DFT results

r²SCAN+rVV10 predicts that a surface O atom (bonded to 2 La, and to Si of the adsorbate; 0.1 Å above the adsorbate-free surface's top heavy atom) beside reacted SiHCl3 (split into Cl2HSi (on O) and Cl (on La)) on hydroxylated (0001) surface of hexagonal La2O3 with 10.0 OH groups per nm² (at a coverage of 0.83/nm²) (remark: one of several forms of this termination; the surface is metastable, as it has a lower form; other products may be lower) has a shortest O–La bond length of 2.49 Å, a largest bonded O–La distance of 2.69 Å and a surface–adsorbate O–Si bond length of 1.58 Å.

HSE06 on r²SCAN geometries gives an H atom (of a hydroxyl; nearest O at 0.972 and 2.22 Å; its O has Zn at 1.93 Å (which has 4 O), In at 2.06 Å (5 O)) at interstitial H (charge -1; as a hydroxyl; nearest metals In at 2.5 Å, Zn at 2.7 Å, Zn at 2.7 Å, In at 3.6 Å and Ga at 3.6 Å) in InGaZnO4 (amorphous, low density, 4.75 g/cm³) (remark: such values missed their lab check, which had only other elements; a learned potential made the glass; metals trap two of the electrons, and in HSE06 such forms are almost never as stable as charge +1) a nuclear quadrupole coupling constant C_Q of ²H of 0.276 MHz and an EFG asymmetry parameter η of 0.05.

r²SCAN on r²SCAN+rVV10 geometries predicts that an O atom (in AlClHO; bonded to H and Al, and to Hf of the surface) of the adsorbed product of the step O-AlMeCl* + H2O → O-AlCl(OH)* + CH4 (earlier: AlMe2Cl monomer binds at O-H and loses Me as CH4) on hydroxylated monoclinic HfO2(-111) surface (2.3 terminal OH/nm², 2.3 bridging OH/nm²) (at a coverage of 0.76/nm²) (remark: the product may have lower forms) has a Q_Bader of O (ground state) of -1.43 e, an O Bader charge (core-hole state, incl. hole charge) of -1.01 e and an extra electrons in the adsorbate's Bader volumes with the core hole relative to the ground state (overestimate of charge transfer) of 0.20.

DFT (PBEsol) predicts that a random distribution of Al on the Si sublattice of NiSi (space group Pnma, no. 62) (defect-to-lattice-site ratio 6.2:100, corresponding to 12% of the silicon positions) has a Fermi-level DOS per atom of 0.24 states/(eV atom).

LC-ωPBE-D3(BJ)/SMD//B3LYP-D4 predicts that the aqueous cleavage of the Ge-O bond of Ge(OH)3-OGe(OH)3 (a cluster model of GeO2) by water (1 further explicit water, in pure water, associative path) (remark: this method missed its lab check; the change with temperature is unreliable) has a log10(k_Eyring/s⁻¹) per bond at 80 °C in pure water of 0.6 and a log10(k_Eyring/s⁻¹) per bond at 160 °C in pure water of 1.3.

HISS gives the C-for-O substitution with H introduced near the bixbyite In2O3(001)/amorphous Al2O3 heterointerface (d_int = 0.4 Å (in a-Al2O3, from interface #1)) (remark: one site in one model; the passivant doesn't stay bonded at the defect; a nearby site is lower; a lower state of another sort isn't counted; includes a wider rearrangement of the stack; an unsure charge correction; its depth differs with its charge; the same calculation in HSE06 missed its lab check) an ε(+7/+5) − E_VBM of bixbyite In2O3 of 1.80 eV.

HSE06 on r²SCAN+rVV10 geometries predicts that lutetium-doped ZrO2 in the polar Pca2_1 phase, Lu on 6.25% of cation sites with compensating V_O on 1.56% of O sites ((001)-oriented film at -2% epitaxial strain, biaxial, one Zr30Lu2O63 special quasirandom structure, uniform switching through the t-phase) (remark: not checked against measurements) has an activation barrier for ferroelectric switching of 29.8 meV per formula unit.

DFT (r2SCAN) gives an O atom (bonded to 2 Ga and 2 Zn; 3.93 Å from the defect) at interstitial H (charge -1; as H on metal; nearest metals Zn at 1.7 Å, Zn at 1.7 Å, Zn at 2.6 Å, Ga at 2.7 Å and Zn at 2.7 Å) in amorphous Ga-Zn oxide (Ga:Zn = 1:2) (remark: not checked against measurements; a learned potential made the glass; usually not the lowest form at this charge; without the cell's charged background, about 0.2 eV higher per unit of positive charge; with the core hole its sign may differ) an initial-state O 1s core-level binding energy shift relative to the O average in the defect-free film of -0.08 eV and an O 1s BE shift (initial state only, same atom, defective minus pristine) of 0.01 eV.